Simulation summary

At the r2SCAN level, face-centered cubic La shows a density of states within about 0.4 eV of the Fermi level of 1.605 states/eV per atom. According to PBE, $\mathrm{Sn_{Al}}$ in SrAl$_{2}$Si$_{2}$ (P$\bar{3}$m1) (on 1 of 12 sublattice sites) has a density of states within about 0.4 eV of the Fermi level of 0.161 states/eV per atom. According to PBEsol, a neutral Ni-on-Zn antisite in Ni2ZnGe (Fm-3m) (32-atom cell) has a density of states within about 0.4 eV of the Fermi level of 0.530 states/eV per atom. According to PBEsol, $\mathrm{V_{Rh}}^{0}$ in Cr3Si-type Nb$_{3}$Rh (32-atom supercell) has a density of states within about 0.4 eV of the Fermi level of 0.973 states/eV per atom. At the PBE level, $\mathrm{B_{i}}^{0}$ in rock-salt LuS (32-atom supercell) shows a density of states within about 0.4 eV of the Fermi level of 0.368 states/eV per atom. At the vdW-DF2 level, $\mathrm{V_{C}}^{0}$ (site 3 of 4) in ordered Si$_{2.5}$Ge$_{0.5}$C$_{2}$ (Cm) (30-atom supercell) shows a density of states within about 0.4 eV of the Fermi level of 0.096 states/eV per atom. According to LDA, CuMnSb (I$\bar{4}$m2) has a density of states within about 0.4 eV of the Fermi level of 0.358 states/eV per atom and a largest spin moment on one atom of 4.222 μB. Experimentally, CuMnSb (cubic, F-43m) has an ordered moment of 3.9 μB (for Mn, 4.2 K). According to r2SCAN, Hf$_{2}$Ti$_{2}$NbC$_{5}$ (Imm2) has a density of states within about 0.4 eV of the Fermi level of 0.198 states/eV per atom. According to r2SCAN, Ag$_{6}$InSn (P4/mmm) (remark: doubtful) has a density of states within about 0.4 eV of the Fermi level of 0.244 states/eV per atom. According to PBE+D2, $\mathrm{P_{S}}$ in ordered NbS$_{0.5}$Se$_{1.5}$ (P3m1) (on 1 of 4 sublattice sites) has a density of states within about 0.4 eV of the Fermi level of 0.627 states/eV per atom. At the r2SCAN level, $\mathrm{V_{Sn}}^{0}$ (site 2 of 2) in ordered Ge$_{0.75}$Sn$_{0.25}$ (P3m1) (32-atom supercell) shows a density of states within about 0.4 eV of the Fermi level of 0.231 states/eV per atom. According to PBE, TiWAl$_{6}$ (P4/mmm) has a density of states within about 0.4 eV of the Fermi level of 0.348 states/eV per atom. According to PBEsol, $\mathrm{Sc_{Zr}}$ in ordered Hf$_{0.6}$Zr$_{0.4}$N (R$\bar{3}$m) (25% Sc doping) has a density of states within about 0.4 eV of the Fermi level of 0.295 states/eV per atom. At the PBE level, Ag2As2S3Te2Se (Cm) shows a density of states within about 0.4 eV of the Fermi level of 0.315 states/eV per atom. At the PBEsol level, MgLu$_{2}$ (R32) shows a density of states within about 0.4 eV of the Fermi level of 1.250 states/eV per atom. According to r2SCAN, $\mathrm{Ta_{Ti}}$ in TiMo$_{7}$ (Cmmm) (on 1 of 4 sublattice sites) has a density of states within about 0.4 eV of the Fermi level of 0.503 states/eV per atom. According to r2SCAN, Co$_{3}$NiSi$_{8}$ (Pm$\bar{3}$m) has a density of states within about 0.4 eV of the Fermi level of 0.263 states/eV per atom. At the r2SCAN+D3(BJ) level, $\mathrm{Br_{Se}}$ (next to 3 Ti) in ordered Hf$_{0.5}$Ti$_{0.5}$Se$_{2}$ (P$\bar{3}$m1) (on 1 of 16 sublattice sites) (remark: doubtful: the average over energy may be far from the value at the Fermi level itself, and can even change the other way) shows a density of states within about 0.4 eV of the Fermi level of 0.230 states/eV per atom. At the r2SCAN+D3(BJ)-ATM level, $\mathrm{Sc_{Sn}}^{0}$ (next to 6 Ag and 3 Sc) in ScAgSn (P31m) (27-atom supercell) shows a density of states within about 0.4 eV of the Fermi level of 0.502 states/eV per atom. At the r2SCAN level, A15 Nb3Ga (Pm-3n) shows a density of states within about 0.4 eV of the Fermi level of 1.196 states/eV per atom. According to PBEsol, α-MoB$_{2}$ has a density of states within about 0.4 eV of the Fermi level of 0.494 states/eV per atom. According to PBE, Ti$_{2}$ZrSSe$_{5}$ (P3m1) has a density of states within about 0.4 eV of the Fermi level of 0.267 states/eV per atom. According to r2SCAN, $\mathrm{Ca_{Pd}}^{0}$ (next to 6 Ca and 3 Pb) in CaPdPb (P$\bar{6}$2m) (27-atom supercell) has a density of states within about 0.4 eV of the Fermi level of 0.428 states/eV per atom. At the LDA level, Hf4ZrSc3Si4Ge4 (Cm) shows a density of states within about 0.4 eV of the Fermi level of 0.438 states/eV per atom. At the r2SCAN level, MnP-type PdGe (Pnma) shows a density of states within about 0.4 eV of the Fermi level of 0.262 states/eV per atom. According to LDA, MgCo$_{6}$Si$_{2}$Ge$_{4}$ (P$\bar{6}$m2) has a density of states within about 0.4 eV of the Fermi level of 0.540 states/eV per atom. According to PBEsol, $\mathrm{Ta_{Nb}}^{0}$ in TaNbCN (R3m) (28-atom supercell) has a density of states within about 0.4 eV of the Fermi level of 0.307 states/eV per atom. According to PBEsol, Hf$_{3}$VN$_{4}$ (Cmmm) has a density of states within about 0.4 eV of the Fermi level of 0.376 states/eV per atom, a spin polarisation near the Fermi level of 2.23 % and a largest spin moment on one atom of 0.922 μB. At the r2SCAN level, a neutral H interstitial in ThGeSe (I4/mmm) (30-atom cell) (remark: doubtful: the cells may differ in a second way, such as a distortion that only some of them made, so their differences needn't come from the stated change) shows a density of states within about 0.4 eV of the Fermi level of 0.201 states/eV per atom. According to r2SCAN, Co3S4 (I41/amd) has a density of states within about 0.4 eV of the Fermi level of 0.654 states/eV per atom. At the AM05 level, Bi substituting for Ta (site 2 of 2) in TaWN2 (Pmm2) (1 in 6) shows a density of states within about 0.4 eV of the Fermi level of 0.347 states/eV per atom. At the r2SCAN level, $\mathrm{N_{O}}$ (site 5 of 6) in WV$_{3}$O$_{8}$ (Pmm2) (6.25% N doping) shows a density of states within about 0.4 eV of the Fermi level of 0.265 states/eV per atom, a spin polarisation near the Fermi level of 76.40 %, a net spin moment of the cell of 8.912 μB and a largest spin moment on one atom of 1.423 μB.